formula & theory & remark & base-10 logarithm of the high-pressure limiting rate constant (in s⁻¹) at 200 °C & base-10 logarithm of the high-pressure limiting rate constant (in s⁻¹) at 300 °C & base-10 logarithm of the high-pressure limiting rate constant (in s⁻¹) at 400 °C \\
\hline
gas-phase reaction GaH2Cl → GaH + HCl & transition-state theory on PBE0-D3(BJ) & not checked against measurements & -9.5 & -5.4 & -2.5 \\
gas-phase reaction GaH2(CF3) → GaH + CHF3 & transition-state theory on ωB97M-V//PBE0-D3(BJ) & not checked against measurements & -14.8 & -9.9 & -6.3 \\
the gas-phase reaction InMe2(NHEt) → InMe2(NH2) + C2H4 & transition-state theory on PBE0-D3(BJ) & not checked against measurements & -14.9 & -10.0 & -6.5 \\
gas-phase reaction InH2(OMe) → InH3 + HCHO & transition-state theory on r2SCAN-D4//PBE0-D3(BJ) & not checked against measurements; the saddle lies below the separated products & 0.2 & 2.5 & 4.1 \\
gas-phase reaction PbEt4 → PbHEt3 + C2H4 & transition-state theory on r2SCAN-D4//ωB97M-V & not checked against measurements & -15.3 & -10.4 & -6.9 \\
the gas-phase reaction ZnH(NHtBu) → ZnH(NH2) + Me2C=CH2 & transition-state theory on r2SCAN-D4//PBE0-D3(BJ) & not checked against measurements & -15.6 & -10.5 & -6.9 \\
gas-phase reaction BiH2I → BiH + HI & transition-state theory on r2SCAN-D4//ωB97M-V & not checked against measurements; the products need a change of spin & 0.5 & 2.8 & 4.5 \\
gas-phase reaction TiCl3(NEt2) → TiHCl3 + EtN=CHMe & transition-state theory on PBE0-D3(BJ) & not checked against measurements; the saddle lies below the separated products & -9.1 & -5.2 & -2.4 \\